According to detailed balance with unit sticking on optB88-vdW//rev-vdW-DF2, Al(CH3)3 adsorbed on Ni(111) (remark: the same calculation in rev-vdW-DF2 missed its lab check on binding energies; some starts fell apart, so it may be short-lived) has a log10(kd/s⁻¹) for desorption at 200 °C of 2.8, a log10(kd/s⁻¹) for desorption at 300 °C of 5.4 and a log10(kd/s⁻¹) for desorption at 400 °C of 7.1.

According to ωB97X-D3(BJ), gaseous Ru(PhEt)(dmbd)⁺ (doublet, cation of: (2,3-dimethylbutadiene)(ethylbenzene)ruthenium) has an E_ZPE of 8.330 eV.

According to transition-state theory on rev-vdW-DF2//r²SCAN+rVV10, ethanethiol adsorbed on amorphous SiO2 with 4.1 OH per nm² (1.45 nm² cell) (remark: not checked against measurements; one patch of a glass that a learned potential made; the slab has a lower form) has an Arrhenius Ea for molecular desorption at 250 °C of 0.68 eV, a log10 k_des (k_des in s⁻¹) for desorption of the intact molecule at 150 °C of 8.0, a log10 k_des (k_des in s⁻¹) for desorption of the intact molecule at 250 °C of 9.5, a log10 k_des (k_des in s⁻¹) for desorption of the intact molecule at 350 °C of 10.6 and a log10 k_des (k_des in s⁻¹) for desorption of the intact molecule at 450 °C of 11.3.

At the ωB97M(2)//PBE0-D3(BJ) level, the gas-phase reaction Si(CH3)3(N(C(CH3)(NCH3))(CH3)) → HMe-amd + Si(CH2)(CH3)2 (HMe-amd: N,N'-dimethylacetamidine) (remark: not checked against measurements) shows an enthalpy of reaction at 298 K of 266.0 kJ/mol.

At the HSE06-D3//r²SCAN+rVV10 level, HCl on am-InGaZnO4 with a surface OH concentration of 6.9×10¹⁴ cm⁻² (adsorbed as the whole molecule, 0.86 per square nanometre) (remark: not checked against measurements; one small patch, and a learned potential made the glass; the surface is metastable, as it has a lower form; at best metastable, as a reacted form is lower in r2SCAN+rVV10) shows an adsorption energy (negative if bound) of -0.28 eV.

According to ωB97M(2) with measured sublimation enthalpies and rev-vdW-DF2's formation energy of the solid, the reaction Rh(CH2CHCH2)3(g) + Al(CH3)3(g) + 7/3 H2(g) → RhAl(s) + 29/9 CH3CHCH2(g) + 7/3 CH4(g) (remark: the same calculation in ωB97M-V missed its lab check) has a ΔHr at 298 K of -5.03 eV.

According to ωB97X-D3(BJ), gaseous CoCp (name: (cyclopentadienyl)cobalt) has an E_ZPE of 2.233 eV.

At the r²SCAN+rVV10 level, Cl-adsorbed Ge(100) (θ = 3.1 Cl/nm², clean starting surface: p(2×2), buckled dimers) (lateral cell area of 1.28 nm²) (remark: from a provisional projection) shows an average ICOHP of the Cl-Ge bonds for added Cl coordinated to 1 Ge of -6.34 eV and a mean Cl-Ge bond order (ICOBI) for added Cl bonded to 1 Ge of 0.89.

At the PBEsol on rescaled r²SCAN geometries level, cleavage along the (01-12) plane of hexagonal Ru [No. 194] (fracture between adjacent planes of atoms initially 0.53 Å apart) (remark: not checked against measurements) shows a relaxed W_sep (1×1 cell, total for the two surfaces) of 7.14 J m⁻², a sum of the unrelaxed surface energies of the two cleavage faces (γ1 + γ2) of 7.49 J m⁻² and a critical stress σc for rigid cleavage, estimated at the r²SCAN peak-stress opening of 45.6 GPa.

According to HSE06, B at the Zr position (B_{Zr}) in monoclinic ZrO2 [No. 14] (charge state -1, B relaxed off-center, resembling an interstitial–vacancy pair) has a closest B···O contact distance among O atoms adjacent to B or to its site before relaxation of 1.35 Å, a stretching constant k(B–O) for the nearest O among atoms neighboring B or its starting site of 23.9 eV/Å², a boron–oxygen separation (2nd closest O atom neighbouring B or its initial position) of 1.37 Å, a B–O stretching force constant for the 2nd nearest O atom among the neighbors of B and of its initial site of 26.2 eV/Å², a boron–oxygen separation (3rd closest O atom neighbouring B or its initial position) of 1.43 Å and a stretching constant k(B–O) for the 3rd nearest O among atoms neighboring B or its starting site of 20.4 eV/Å².

At the r²SCAN+rVV10 level, the reaction Hf(OtBu)4 → Hf(OtBu)3* + OtBu* (Hf(OtBu)4 = tetrakis(tert-butoxo)hafnium) at a full inhibitor layer of ethanol (bound by EtOH → C2H5O* + ½ H2; 4.7 per nm²), less one molecule per cell, on pristine Cu(111) (lateral cell area: 1.48 nm²) (remark: not checked against measurements; includes a rearrangement of the surface; the inhibitors move aside, over an unknown barrier) shows a transition-state energy relative to the separated reactants of 0.60 eV, an energy barrier with respect to the adsorbed state of 1.57 eV and a transition-state destabilization by the inhibitor (positive if raised), inhibited minus uninhibited surface at their respective best sites of 1.63 eV.

At the HSE06 level, a H interstitial paired with a Fe interstitial (H_{i}–Fe_{i}) in Si (charge +2, spin 3/2, about Cs symmetry, nucleus: Si with 4 Si at 2.35 to 2.39 Å and 1 Fe at 2.81 Å, 2.81 Å from the atom with the most spin) shows a net spin within the atom's Voronoi cell of -0.015 electrons, a spin-up minus spin-down s occupation in the atom's PAW sphere of 0.001 electrons, a PAW-sphere p spin population of the atom of -0.009 electrons and a Nd↑ − Nd↓ in the atom's PAW sphere of 0.002 electrons.

According to RPBE//rev-vdW-DF2, MeCp adsorbed on Ir(211) (remark: the same calculation in rev-vdW-DF2 missed its lab check) has a reaction energy of formation from gaseous CH4 and gaseous H2 of 5.60 eV.

According to optB88-vdW//rev-vdW-DF2, the surface step CH3C(O)CHC(CH2)O* + O* → CH2C(O)CHC(CH2)O* + OH* on the (211) face of rhodium (remark: not checked against measurements) has a reaction energy with each species adsorbed separately of -0.33 eV.

According to ωB97M-V without VV10//ωB97X-D3(BJ), gaseous PMe2(OtBu) (name: (tert-butoxy)dimethylphosphine) (remark: not checked against measurements) has an average static electronic dipole polarizability of 16.1 Å3.

According to r2SCAN, Sb-substituted 3C-SiC (F-43m) at a doping level of 1.5×10²¹ atoms/cm³ (3.12% of C lattice positions) (periodically repeated neutral dopants, lattice constants fixed at the undoped r2SCAN values, no SOC) (remark: the same calculation in HSE06 missed its lab check) has a calculated shift in bandgap energy from the undoped to the doped crystal (host-like band edges) of -0.519 eV.